Compound	Case	Functional	Remark	Quadrupole coupling C_Q of ¹¹⁵In [MHz]	Field-gradient asymmetry η
amorphous InGaZnO4 (cooled at 3 K/ps)	In atom (bonded to 5 O and 1 H; to 6 O without the defect; 1.96 Å from the defect) at an O vacancy holding one H (charge +1; as H on metal; the missing O was bonded to 2 Ga and 1 Zn; nearest metals Ga at 1.8 Å, Ga at 2.0 Å, Zn at 2.7 Å, Zn at 2.9 Å and Zn at 3.2 Å)	r²SCAN	such values missed their lab check, which had only other elements; a learned potential made the glass	-153	0.58